Relaxed structures from a DFT study of Si2Cl6 adsorbed on Si-terminated CoSi2(111) precovered with 8.1 Cl per nm²

They can include metastable forms and reference structures, such as a clean host or a free molecule. Learned potentials proposed many of the starting structures, and made any amorphous part.

A slab (Cl15Co36Si74), relaxed in rev-vdW-DF2 with the first 54 atoms held:
125
Lattice="11.3475 0 0 -5.6737 9.8272 0 0 0 32.5" pbc="T T F"
Si 0 2.184 6
Si 3.783 2.184 6
Si 7.565 2.184 6
Si -1.891 5.46 6
Si 1.891 5.46 6
Si 5.674 5.46 6
Si -3.782 8.735 6
Si 0 8.735 6
Si 3.783 8.735 6
Co 1.891 1.092 6.772
Co 5.674 1.092 6.772
Co 9.456 1.092 6.772
Co 0 4.368 6.772
Co 3.783 4.368 6.772
Co 7.565 4.368 6.772
Co -1.891 7.643 6.772
Co 1.891 7.643 6.772
Co 5.674 7.643 6.772
Si 0 0 7.544
Si 3.783 0 7.544
Si 7.565 0 7.544
Si -1.891 3.276 7.544
Si 1.891 3.276 7.544
Si 5.674 3.276 7.544
Si -3.783 6.552 7.544
Si 0 6.552 7.544
Si 3.783 6.552 7.544
Si 1.891 1.092 9.088
Si 5.674 1.092 9.088
Si 9.456 1.092 9.088
Si 0 4.368 9.088
Si 3.783 4.368 9.088
Si 7.565 4.368 9.088
Si -1.891 7.643 9.088
Si 1.891 7.643 9.088
Si 5.674 7.643 9.088
Co 0 0 9.861
Co 3.783 0 9.861
Co 7.565 0 9.861
Co -1.891 3.276 9.861
Co 1.891 3.276 9.861
Co 5.674 3.276 9.861
Co -3.783 6.552 9.861
Co 0 6.552 9.861
Co 3.783 6.552 9.861
Si 0 2.184 10.633
Si 3.783 2.184 10.633
Si 7.565 2.184 10.633
Si -1.891 5.46 10.633
Si 1.891 5.46 10.633
Si 5.674 5.46 10.633
Si -3.782 8.735 10.633
Si 0 8.735 10.633
Si 3.783 8.735 10.633
Si -1.867 3.262 12.14
Si 1.915 3.262 12.14
Si 5.697 3.262 12.14
Si -3.758 6.538 12.14
Si 0.024 6.538 12.141
Si 3.806 6.538 12.14
Si -5.65 9.813 12.14
Si -1.867 9.813 12.14
Si 1.915 9.813 12.141
Co 0.027 2.168 13.017
Co 3.809 2.168 13.017
Co 7.592 2.168 13.017
Co -1.864 5.444 13.016
Co 1.918 5.444 13.017
Co 5.701 5.444 13.016
Co -3.756 8.72 13.016
Co 0.027 8.72 13.017
Co 3.809 8.72 13.017
Si 1.901 1.087 13.54
Si 5.683 1.086 13.541
Si 9.465 1.086 13.541
Si 0.01 4.362 13.541
Si 3.792 4.362 13.54
Si 7.575 4.362 13.54
Si -1.882 7.638 13.541
Si 1.9 7.638 13.543
Si 5.683 7.638 13.54
Si -0.715 2.596 15.295
Si 3.068 2.595 15.295
Si 6.851 2.596 15.294
Si -2.604 5.873 15.295
Si 1.178 5.872 15.296
Si 4.96 5.872 15.294
Si -4.497 9.147 15.294
Si -0.713 9.147 15.296
Si 3.068 9.147 15.297
Co 1.157 1.515 15.617
Co 4.94 1.515 15.618
Co 8.722 1.515 15.618
Co -0.733 4.792 15.619
Co 3.05 4.791 15.618
Co 6.833 4.792 15.617
Co -2.624 8.068 15.618
Co 1.158 8.066 15.622
Co 4.939 8.067 15.618
Si 3.033 0.432 16.633
Si 6.816 0.433 16.636
Si 10.599 0.432 16.635
Si 1.143 3.707 16.633
Si 4.927 3.708 16.628
Si 8.708 3.708 16.631
Si -0.749 6.984 16.637
Si 3.035 6.982 16.637
Si 6.817 6.984 16.631
Cl 3.09 0.403 18.693
Cl 6.876 0.403 18.699
Cl 10.659 0.397 18.696
Cl 1.206 3.666 18.693
Cl 4.998 3.676 18.686
Cl 8.774 3.665 18.692
Cl -0.693 6.947 18.7
Cl 3.1 6.939 18.7
Cl 6.871 6.957 18.692
Cl 4.804 1.54 21.726
Cl 7.172 4.961 21.651
Cl 3.056 4.399 21.769
Si 4.306 3.183 22.845
Si 6.254 4.361 23.38
Cl 7.516 3.142 24.436
Cl 5.773 6.001 24.508
Cl 3.367 2.582 24.563

A slab (Cl15Co36Si74), relaxed in rev-vdW-DF2 with the first 54 atoms held:
125
Lattice="11.3475 0 0 -5.6737 9.8272 0 0 0 32.5" pbc="T T F"
Si 0 2.184 6
Si 3.783 2.184 6
Si 7.565 2.184 6
Si -1.891 5.46 6
Si 1.891 5.46 6
Si 5.674 5.46 6
Si -3.782 8.735 6
Si 0 8.735 6
Si 3.783 8.735 6
Co 1.891 1.092 6.772
Co 5.674 1.092 6.772
Co 9.456 1.092 6.772
Co 0 4.368 6.772
Co 3.783 4.368 6.772
Co 7.565 4.368 6.772
Co -1.891 7.643 6.772
Co 1.891 7.643 6.772
Co 5.674 7.643 6.772
Si 0 0 7.544
Si 3.783 0 7.544
Si 7.565 0 7.544
Si -1.891 3.276 7.544
Si 1.891 3.276 7.544
Si 5.674 3.276 7.544
Si -3.783 6.552 7.544
Si 0 6.552 7.544
Si 3.783 6.552 7.544
Si 1.891 1.092 9.088
Si 5.674 1.092 9.088
Si 9.456 1.092 9.088
Si 0 4.368 9.088
Si 3.783 4.368 9.088
Si 7.565 4.368 9.088
Si -1.891 7.643 9.088
Si 1.891 7.643 9.088
Si 5.674 7.643 9.088
Co 0 0 9.861
Co 3.783 0 9.861
Co 7.565 0 9.861
Co -1.891 3.276 9.861
Co 1.891 3.276 9.861
Co 5.674 3.276 9.861
Co -3.783 6.552 9.861
Co 0 6.552 9.861
Co 3.783 6.552 9.861
Si 0 2.184 10.633
Si 3.783 2.184 10.633
Si 7.565 2.184 10.633
Si -1.891 5.46 10.633
Si 1.891 5.46 10.633
Si 5.674 5.46 10.633
Si -3.782 8.735 10.633
Si 0 8.735 10.633
Si 3.783 8.735 10.633
Si -1.868 3.263 12.14
Si 1.914 3.262 12.14
Si 5.697 3.262 12.14
Si -3.759 6.538 12.14
Si 0.023 6.538 12.14
Si 3.806 6.538 12.14
Si -5.65 9.814 12.14
Si -1.868 9.814 12.14
Si 1.914 9.814 12.14
Co 0.026 2.169 13.017
Co 3.808 2.169 13.017
Co 7.591 2.169 13.017
Co -1.865 5.445 13.017
Co 1.917 5.444 13.016
Co 5.7 5.445 13.017
Co -3.756 8.72 13.017
Co 0.026 8.721 13.017
Co 3.809 8.72 13.017
Si 1.9 1.087 13.541
Si 5.682 1.087 13.541
Si 9.465 1.087 13.541
Si 0.008 4.363 13.541
Si 3.791 4.363 13.54
Si 7.574 4.363 13.54
Si -1.882 7.639 13.541
Si 1.9 7.638 13.54
Si 5.682 7.639 13.541
Si -0.715 2.597 15.295
Si 3.067 2.597 15.295
Si 6.851 2.597 15.295
Si -2.606 5.873 15.295
Si 1.175 5.873 15.294
Si 4.958 5.873 15.294
Si -4.498 9.149 15.295
Si -0.716 9.149 15.295
Si 3.067 9.148 15.294
Co 1.156 1.516 15.618
Co 4.939 1.517 15.619
Co 8.722 1.516 15.618
Co -0.735 4.793 15.619
Co 3.047 4.792 15.616
Co 6.831 4.792 15.617
Co -2.626 8.068 15.617
Co 1.155 8.068 15.616
Co 4.939 8.068 15.619
Si 3.031 0.433 16.634
Si 6.816 0.433 16.631
Si 10.598 0.433 16.636
Si 1.142 3.709 16.634
Si 4.924 3.71 16.631
Si 8.707 3.709 16.634
Si -0.75 6.985 16.636
Si 3.031 6.985 16.629
Si 6.816 6.984 16.633
Cl 3.089 0.404 18.694
Cl 6.889 0.398 18.692
Cl 10.661 0.395 18.698
Cl 1.211 3.673 18.695
Cl 4.986 3.681 18.693
Cl 8.761 3.672 18.695
Cl 3.075 6.947 18.69
Cl 6.883 6.943 18.692
Cl -0.692 6.953 18.698
Cl 5.058 1.404 21.611
Cl 4.883 6.195 21.627
Cl 7.54 4.242 22.135
Cl 2.415 3.361 22.188
Si 4.287 2.845 22.844
Si 5.682 4.749 22.834
Cl 4.158 2.096 24.745
Cl 5.851 5.489 24.736

A slab (Cl15Co36Si74), relaxed in rev-vdW-DF2 with the first 54 atoms held:
125
Lattice="11.3475 0 0 -5.6737 9.8272 0 0 0 32.5" pbc="T T F"
Si 0 2.184 6
Si 3.783 2.184 6
Si 7.565 2.184 6
Si -1.891 5.46 6
Si 1.891 5.46 6
Si 5.674 5.46 6
Si -3.782 8.735 6
Si 0 8.735 6
Si 3.783 8.735 6
Co 1.891 1.092 6.772
Co 5.674 1.092 6.772
Co 9.456 1.092 6.772
Co 0 4.368 6.772
Co 3.783 4.368 6.772
Co 7.565 4.368 6.772
Co -1.891 7.643 6.772
Co 1.891 7.643 6.772
Co 5.674 7.643 6.772
Si 0 0 7.544
Si 3.783 0 7.544
Si 7.565 0 7.544
Si -1.891 3.276 7.544
Si 1.891 3.276 7.544
Si 5.674 3.276 7.544
Si -3.783 6.552 7.544
Si 0 6.552 7.544
Si 3.783 6.552 7.544
Si 1.891 1.092 9.088
Si 5.674 1.092 9.088
Si 9.456 1.092 9.088
Si 0 4.368 9.088
Si 3.783 4.368 9.088
Si 7.565 4.368 9.088
Si -1.891 7.643 9.088
Si 1.891 7.643 9.088
Si 5.674 7.643 9.088
Co 0 0 9.861
Co 3.783 0 9.861
Co 7.565 0 9.861
Co -1.891 3.276 9.861
Co 1.891 3.276 9.861
Co 5.674 3.276 9.861
Co -3.783 6.552 9.861
Co 0 6.552 9.861
Co 3.783 6.552 9.861
Si 0 2.184 10.633
Si 3.783 2.184 10.633
Si 7.565 2.184 10.633
Si -1.891 5.46 10.633
Si 1.891 5.46 10.633
Si 5.674 5.46 10.633
Si -3.782 8.735 10.633
Si 0 8.735 10.633
Si 3.783 8.735 10.633
Si -1.869 3.263 12.14
Si 1.914 3.263 12.14
Si 5.696 3.263 12.14
Si -3.76 6.538 12.14
Si 0.023 6.538 12.14
Si 3.805 6.538 12.141
Si -5.651 9.814 12.14
Si -1.869 9.814 12.14
Si 1.914 9.814 12.14
Co 0.026 2.169 13.016
Co 3.808 2.169 13.017
Co 7.59 2.169 13.017
Co -1.866 5.444 13.016
Co 1.917 5.445 13.017
Co 5.699 5.445 13.018
Co -3.758 8.72 13.017
Co 0.026 8.721 13.016
Co 3.808 8.72 13.017
Si 1.899 1.087 13.54
Si 5.682 1.087 13.541
Si 9.464 1.087 13.54
Si 0.008 4.363 13.54
Si 3.79 4.363 13.542
Si 7.573 4.363 13.542
Si -1.883 7.639 13.539
Si 1.899 7.639 13.54
Si 5.681 7.638 13.543
Si -0.717 2.598 15.293
Si 3.066 2.597 15.295
Si 6.848 2.597 15.295
Si -2.608 5.873 15.294
Si 1.176 5.873 15.294
Si 4.957 5.872 15.297
Si -4.5 9.149 15.295
Si -0.717 9.149 15.293
Si 3.067 9.148 15.295
Co 1.154 1.516 15.616
Co 4.938 1.517 15.619
Co 8.721 1.516 15.616
Co -0.736 4.793 15.616
Co 3.047 4.792 15.62
Co 6.829 4.792 15.62
Co -2.628 8.069 15.615
Co 1.156 8.069 15.616
Co 4.938 8.067 15.621
Si 3.03 0.433 16.631
Si 6.815 0.433 16.631
Si 10.596 0.434 16.635
Si 1.139 3.708 16.632
Si 4.923 3.708 16.637
Si 8.706 3.708 16.632
Si -0.751 6.986 16.627
Si 3.03 6.985 16.637
Si 6.815 6.985 16.636
Cl 3.081 0.397 18.692
Cl 6.886 0.397 18.691
Cl 10.657 0.399 18.696
Cl 1.194 3.671 18.693
Cl 4.984 3.671 18.7
Cl 8.775 3.671 18.692
Cl -0.689 6.959 18.685
Cl 3.083 6.951 18.699
Cl 6.882 6.952 18.698
Cl -0.697 9.482 21.639
Cl -2.425 5.694 21.737
Cl 0.926 5.661 21.75
Si -0.749 6.112 22.84
Si -0.729 8.39 23.37
Cl -2.409 8.855 24.444
Cl 0.94 8.815 24.479
Cl -0.768 5.001 24.56

A slab (Cl15Co36Si74), relaxed in rev-vdW-DF2 with the first 54 atoms held:
125
Lattice="11.3475 0 0 -5.6737 9.8272 0 0 0 32.5" pbc="T T F"
Si 0 2.184 6
Si 3.783 2.184 6
Si 7.565 2.184 6
Si -1.891 5.46 6
Si 1.891 5.46 6
Si 5.674 5.46 6
Si -3.782 8.735 6
Si 0 8.735 6
Si 3.783 8.735 6
Co 1.891 1.092 6.772
Co 5.674 1.092 6.772
Co 9.456 1.092 6.772
Co 0 4.368 6.772
Co 3.783 4.368 6.772
Co 7.565 4.368 6.772
Co -1.891 7.643 6.772
Co 1.891 7.643 6.772
Co 5.674 7.643 6.772
Si 0 0 7.544
Si 3.783 0 7.544
Si 7.565 0 7.544
Si -1.891 3.276 7.544
Si 1.891 3.276 7.544
Si 5.674 3.276 7.544
Si -3.783 6.552 7.544
Si 0 6.552 7.544
Si 3.783 6.552 7.544
Si 1.891 1.092 9.088
Si 5.674 1.092 9.088
Si 9.456 1.092 9.088
Si 0 4.368 9.088
Si 3.783 4.368 9.088
Si 7.565 4.368 9.088
Si -1.891 7.643 9.088
Si 1.891 7.643 9.088
Si 5.674 7.643 9.088
Co 0 0 9.861
Co 3.783 0 9.861
Co 7.565 0 9.861
Co -1.891 3.276 9.861
Co 1.891 3.276 9.861
Co 5.674 3.276 9.861
Co -3.783 6.552 9.861
Co 0 6.552 9.861
Co 3.783 6.552 9.861
Si 0 2.184 10.633
Si 3.783 2.184 10.633
Si 7.565 2.184 10.633
Si -1.891 5.46 10.633
Si 1.891 5.46 10.633
Si 5.674 5.46 10.633
Si -3.782 8.735 10.633
Si 0 8.735 10.633
Si 3.783 8.735 10.633
Si -1.867 3.262 12.14
Si 1.916 3.262 12.14
Si 5.698 3.262 12.14
Si -3.758 6.538 12.14
Si 0.024 6.538 12.14
Si 3.807 6.538 12.14
Si -5.649 9.814 12.14
Si -1.867 9.814 12.14
Si 1.916 9.814 12.14
Co 0.028 2.168 13.017
Co 3.81 2.169 13.017
Co 7.593 2.168 13.017
Co -1.864 5.444 13.016
Co 1.919 5.444 13.017
Co 5.701 5.444 13.017
Co -3.755 8.72 13.016
Co 0.028 8.72 13.016
Co 3.81 8.72 13.017
Si 1.902 1.087 13.54
Si 5.684 1.087 13.54
Si 9.466 1.087 13.542
Si 0.01 4.362 13.541
Si 3.792 4.362 13.542
Si 7.575 4.362 13.54
Si -1.881 7.638 13.539
Si 1.902 7.638 13.541
Si 5.684 7.638 13.54
Si -0.713 2.595 15.295
Si 3.07 2.596 15.295
Si 6.854 2.595 15.295
Si -2.604 5.871 15.294
Si 1.179 5.871 15.295
Si 4.961 5.871 15.295
Si -4.495 9.147 15.294
Si -0.712 9.148 15.294
Si 3.07 9.148 15.295
Co 1.159 1.515 15.618
Co 4.943 1.516 15.618
Co 8.725 1.515 15.621
Co -0.732 4.79 15.618
Co 3.051 4.791 15.62
Co 6.833 4.79 15.618
Co -2.623 8.067 15.615
Co 1.16 8.067 15.618
Co 4.942 8.067 15.618
Si 3.036 0.431 16.629
Si 6.818 0.431 16.635
Si 10.602 0.431 16.635
Si 1.144 3.707 16.635
Si 4.927 3.707 16.636
Si 8.71 3.708 16.635
Si -0.746 6.983 16.628
Si 3.036 6.984 16.635
Si 6.819 6.983 16.63
Cl 3.099 0.397 18.688
Cl 6.877 0.395 18.697
Cl 10.667 0.394 18.697
Cl 1.204 3.67 18.697
Cl 4.991 3.671 18.697
Cl 8.771 3.676 18.697
Cl -0.681 6.945 18.687
Cl 6.881 6.947 18.689
Cl 3.097 6.951 18.697
Cl -2.562 6.109 21.766
Cl -4.221 9.02 21.787
Cl -0.871 9.002 21.758
Si -2.546 8.042 22.447
Si -2.516 8.037 24.784
Cl -0.834 7.065 25.431
Cl 3.174 0.14 25.466
Cl 7.167 7.073 25.488

A slab (Cl15Co36Si74), relaxed in rev-vdW-DF2 with the first 54 atoms held:
125
Lattice="11.3475 0 0 -5.6737 9.8272 0 0 0 32.5" pbc="T T F"
Si 0 2.184 6
Si 3.783 2.184 6
Si 7.565 2.184 6
Si -1.891 5.46 6
Si 1.891 5.46 6
Si 5.674 5.46 6
Si -3.782 8.735 6
Si 0 8.735 6
Si 3.783 8.735 6
Co 1.891 1.092 6.772
Co 5.674 1.092 6.772
Co 9.456 1.092 6.772
Co 0 4.368 6.772
Co 3.783 4.368 6.772
Co 7.565 4.368 6.772
Co -1.891 7.643 6.772
Co 1.891 7.643 6.772
Co 5.674 7.643 6.772
Si 0 0 7.544
Si 3.783 0 7.544
Si 7.565 0 7.544
Si -1.891 3.276 7.544
Si 1.891 3.276 7.544
Si 5.674 3.276 7.544
Si -3.783 6.552 7.544
Si 0 6.552 7.544
Si 3.783 6.552 7.544
Si 1.891 1.092 9.088
Si 5.674 1.092 9.088
Si 9.456 1.092 9.088
Si 0 4.368 9.088
Si 3.783 4.368 9.088
Si 7.565 4.368 9.088
Si -1.891 7.643 9.088
Si 1.891 7.643 9.088
Si 5.674 7.643 9.088
Co 0 0 9.861
Co 3.783 0 9.861
Co 7.565 0 9.861
Co -1.891 3.276 9.861
Co 1.891 3.276 9.861
Co 5.674 3.276 9.861
Co -3.783 6.552 9.861
Co 0 6.552 9.861
Co 3.783 6.552 9.861
Si 0 2.184 10.633
Si 3.783 2.184 10.633
Si 7.565 2.184 10.633
Si -1.891 5.46 10.633
Si 1.891 5.46 10.633
Si 5.674 5.46 10.633
Si -3.782 8.735 10.633
Si 0 8.735 10.633
Si 3.783 8.735 10.633
Si -1.869 3.263 12.14
Si 1.915 3.263 12.14
Si 5.697 3.262 12.14
Si -3.759 6.538 12.14
Si 0.023 6.539 12.14
Si 3.805 6.538 12.14
Si -5.651 9.814 12.14
Si -1.868 9.814 12.14
Si 1.913 9.814 12.14
Co 0.026 2.17 13.015
Co 3.809 2.169 13.017
Co 7.59 2.169 13.017
Co -1.866 5.445 13.018
Co 1.917 5.445 13.017
Co 5.699 5.444 13.017
Co -3.757 8.72 13.016
Co 0.025 8.721 13.018
Co 3.808 8.72 13.015
Si 1.9 1.087 13.539
Si 5.682 1.087 13.543
Si 9.464 1.087 13.537
Si 0.008 4.363 13.541
Si 3.79 4.363 13.542
Si 7.573 4.363 13.543
Si -1.883 7.639 13.542
Si 1.899 7.638 13.541
Si 5.682 7.638 13.539
Si -0.716 2.599 15.292
Si 3.068 2.598 15.295
Si 6.847 2.598 15.296
Si -2.608 5.873 15.297
Si 1.175 5.873 15.296
Si 4.958 5.872 15.295
Si -4.498 9.149 15.293
Si -0.717 9.149 15.297
Si 3.065 9.148 15.292
Co 1.156 1.518 15.614
Co 4.938 1.516 15.621
Co 8.719 1.517 15.613
Co -0.736 4.793 15.618
Co 3.047 4.792 15.62
Co 6.83 4.793 15.621
Co -2.627 8.068 15.62
Co 1.155 8.068 15.618
Co 4.937 8.067 15.614
Si 3.03 0.434 16.636
Si 6.816 0.433 16.635
Si 10.597 0.433 16.615
Si 1.14 3.708 16.635
Si 4.923 3.709 16.637
Si 8.706 3.708 16.635
Si -0.751 6.985 16.636
Si 3.032 6.986 16.635
Si 6.813 6.986 16.636
Cl 3.082 0.399 18.697
Cl 6.884 0.396 18.696
Cl 10.662 0.395 18.671
Cl 1.194 3.669 18.696
Cl 4.983 3.674 18.7
Cl 8.773 3.667 18.696
Cl -0.691 6.95 18.697
Cl 3.095 6.96 18.697
Cl 6.87 6.959 18.697
Cl 0.928 1.427 21.812
Cl 8.926 1.404 21.776
Cl 4.948 8.343 21.828
Si 10.6 0.458 22.485
Si 10.571 0.488 24.822
Cl -0.81 2.429 25.473
Cl 3.227 9.338 25.49
Cl -4.775 9.38 25.535
